Calculated properties

FeTiNb in Imma by GGA-PBEsol -> net moment 0.14 μB per atom
MgCdZn2S4 in I-42m by GGA-PBEsol (remark: without LO-TO splitting) -> top optical phonon 369 cm⁻¹
Au4Se4IBr3 in P1 by PET-MAD-S 1.6 (machine-learned potential) -> energy of formation -0.22 eV per atom
Ir2CuZn in P4mm by vdW-DF2 (remark: without LO-TO splitting) -> top optical phonon 182 cm⁻¹
AlSc6N7 in Immm, +0.8% biaxial strain parallel to (001) by r²SCAN -> volume 11.1 Å³ per atom
ordered Zr0.5Ti0.5Se3 in Pm by HSE06+D3(BJ) -> energy of mixing from ZrSe3 and TiSe3 in the P21/m structure 14.19 meV/atom
La2CoNiO6 in R-3, +3.6% shear strain between [11-20] and [1-100] by optB88-vdW -> net moment 0.22 μB per atom
YInNa2IBr5 in P1 by LDA -> computed band gap 2.95 eV
ordered Mg0.75Cd0.25O in Pmmm by LDA -> volume 10.1 Å³ per atom
ordered Hf0.5Ti0.5S2 in P-3m1, +3.6% biaxial strain parallel to (0001) by SCAN+rVV10 -> energy relative to the unstrained cell 27.12 meV/atom, mean in-plane stress, positive in tension 5.674 GPa
ordered Sn0.5Ge0.5O2 in I-4m2, (001)-plane biaxial strain: -2.4%, cell clamped out of plane by GW (G0W0@r²SCAN) -> computed smallest direct gap 4.828 eV
Al2InP3 in P6322, -1.2% biaxial strain in the (10-10) plane by GGA-PBEsol (remark: without LO-TO splitting) -> top optical phonon 349 cm⁻¹